DFT results

* clean Rh(111), P atom (in HP; bonded to H, and to 3 Rh of the surface) of reacted PH3 (split into HP (on Rh) and 2 × H (on Rh)), coverage 1.01 per nm²: PBEsol ΔSCF on r2SCAN+rVV10 geometries (remark: not checked against measurements; other products may be lower) E_B(P 2p3/2) + Φ(adsorbate-free surface) − E_B(P 2p3/2 of P bonded to 3 H in gas-phase PH3) -2.34 eV
* unpassivated silicon (100) in the p(2×2) tilted-dimer structure, P atom (bonded to 2 Si of the surface) of reacted PCl3 (split into P (on Si) and 3 × Cl (on Si)), coverage 0.85 per nm²: r2SCAN ΔSCF on r2SCAN+rVV10 geometries (remark: not checked against measurements; other products may be lower) P 2p3/2 XPS peak shift in binding energy, referenced to P with 3 bonded Cl neighbours in PCl3 vapour -6.82 eV, initial-state P 2p3/2 chemical shift referenced to P bonded to 3 Cl atoms in the free PCl3 molecule -3.51 eV, P 2p3/2 BE shift due to final-state effects, referenced to P with 3 bonded Cl neighbors in PCl3 vapor -3.31 eV
* hydroxylated α-Al2O3(0001) surface with 15.3 bridging OH groups per nm², P atom (bonded to 5 F, and to O of the surface) of intact adsorbed PF5, coverage 0.73 per nm²: r2SCAN ΔSCF on r2SCAN+rVV10 geometries (remark: not checked against measurements; at best metastable, as a reacted form is lower; a bond of the surface opens) P 2p3/2 XPS peak shift in binding energy, referenced to P with 5 bonded F neighbours in PF5 vapour -3.75 eV, initial-state P 2p3/2 chemical shift referenced to P bonded to 5 F atoms in the free PF5 molecule -2.15 eV, P 2p3/2 BE shift due to final-state effects, referenced to P with 5 bonded F neighbors in PF5 vapor -1.60 eV
* bare Cu(111), P atom (bonded to 4 Cu of the surface) of reacted PCl3 (split into P (on Cu) and 3 × Cl (on Cu)), coverage 1.14 per nm²: RPBE ΔSCF on r2SCAN+rVV10 geometries (remark: not checked against measurements; other products may be lower) E_B(P 2p3/2) + Φ(adsorbate-free surface) − E_B(P 2p3/2 of P bonded to 3 Cl in gas-phase PCl3) -7.13 eV
* α-cristobalite SiO2(101) with 4.9 single silanols per nm², P atom (in F4P; bonded to 4 F, and to O of the surface) of reacted PF5 (split into F4HOP (with OH from the slab, with no bond to the surface) and F (on Si)), coverage 0.61 per nm²: HSE06 ΔSCF on r2SCAN+rVV10 geometries (remark: not checked against measurements; other products may be lower) P 2p3/2 XPS peak shift in binding energy, referenced to P with 5 bonded F neighbours in PF5 vapour -2.00 eV
* a-HfO2 functionalized with OH at 6.7 groups/nm², P atom (bonded to 3 H, and to Hf of the surface) of intact adsorbed PH3, coverage 0.84 per nm²: HSE06 ΔSCF on r2SCAN+rVV10 geometries (remark: not checked against measurements; one small patch, and a learned potential made the glass) P 2p3/2 XPS peak shift in binding energy, referenced to P with 3 bonded H neighbours in PH3 vapour -0.97 eV
* clean Mo(110), P atom (bonded to 4 Mo of the surface) of reacted PCl3 (split into P (on Mo) and 3 × Cl (on Mo)), coverage 0.89 per nm²: r2SCAN ΔSCF on r2SCAN+rVV10 geometries (remark: not checked against measurements; other products may be lower) E_B(P 2p3/2) + Φ(adsorbate-free surface) − E_B(P 2p3/2 of P bonded to 3 Cl in gas-phase PCl3) -7.29 eV, phosphorus 2p3/2 chemical shift (initial-state part, relative to phosphorus bonded to 3 Cl in PCl3 vapour, after adding the work function of the surface without adsorbates) -3.51 eV, relaxation contribution to the P 2p3/2 chemical shift relative to P bonded to 3 Cl in the free PCl3 molecule, after addition of the adsorbate-free substrate's work function -3.78 eV
* hydroxylated monoclinic ZrO2(-111), with 4.5 bridging OH per nm², P atom (in C4H10O3P; bonded to 3 O and C) of reacted BuPO3H2 (split into C4H10O3P (on Zr) and H (on O)), coverage 0.75 per nm²: HSE06 ΔSCF on r2SCAN+rVV10 geometries (remark: not checked against measurements; other products may be lower) core-level P 2p3/2 binding-energy shift (relative to P bonded to 3 O and C in gaseous BuPO3H2) -1.45 eV
* bare Al(111), P atom (bonded to 3 H, and to Al of the surface) of intact adsorbed PH3, coverage 0.91 per nm²: RPBE ΔSCF on r2SCAN+rVV10 geometries (remark: not checked against measurements) E_B(P 2p3/2) + Φ(adsorbate-free surface) − E_B(P 2p3/2 of P bonded to 3 H in gas-phase PH3) -1.78 eV
* bare Ru(0001), P atom (bonded to 3 Ru of the surface) of reacted PH3 (split into P (on Ru) and 3 × H (on Ru)), coverage 0.99 per nm²: r2SCAN ΔSCF on r2SCAN+rVV10 geometries (remark: not checked against measurements; other products may be lower) E_B(P 2p3/2) + Φ(adsorbate-free surface) − E_B(P 2p3/2 of P bonded to 3 H in gas-phase PH3) -3.81 eV, phosphorus 2p3/2 chemical shift (initial-state part, relative to phosphorus bonded to 3 H in PH3 vapour, after adding the work function of the surface without adsorbates) 0.78 eV, relaxation contribution to the P 2p3/2 chemical shift relative to P bonded to 3 H in the free PH3 molecule, after addition of the adsorbate-free substrate's work function -4.59 eV
* clean NiAl(110) surface, P atom (bonded to 3 Cl, and to Ni of the surface) of intact adsorbed PCl3, coverage 1.08 per nm²: r2SCAN ΔSCF on r2SCAN+rVV10 geometries (remark: not checked against measurements; at best metastable, as a reacted form is lower) E_B(P 2p3/2) + Φ(adsorbate-free surface) − E_B(P 2p3/2 of P bonded to 3 Cl in gas-phase PCl3) -2.86 eV, phosphorus 2p3/2 chemical shift (initial-state part, relative to phosphorus bonded to 3 Cl in PCl3 vapour, after adding the work function of the surface without adsorbates) 0.71 eV, relaxation contribution to the P 2p3/2 chemical shift relative to P bonded to 3 Cl in the free PCl3 molecule, after addition of the adsorbate-free substrate's work function -3.57 eV
* bare Pnma-NiSi(010) (shortest cell edge along b), P atom (in Cl2P; bonded to 2 Cl, and to 2 Si of the surface) of reacted PCl3 (split into Cl2P (on Ni and Si) and Cl (on Si)), coverage 0.89 per nm²: PBEsol ΔSCF on r2SCAN+rVV10 geometries (remark: not checked against measurements; the thin slab distorts; the surface is metastable, as it has a lower form; other products may be lower) E_B(P 2p3/2) + Φ(adsorbate-free surface) − E_B(P 2p3/2 of P bonded to 3 Cl in gas-phase PCl3) -3.84 eV
* bare cubic TaN(100), distorted, P atom (bonded to 3 H, and to Ta of the surface) of intact adsorbed PH3, coverage 0.65 per nm²: PBEsol ΔSCF on r2SCAN+rVV10 geometries (remark: not checked against measurements; the thin slab distorts; the surface is metastable, as it has a lower form; the slab is probably too thin, so it may be 0.4 eV off) E_B(P 2p3/2) + Φ(adsorbate-free surface) − E_B(P 2p3/2 of P bonded to 3 H in gas-phase PH3) -1.86 eV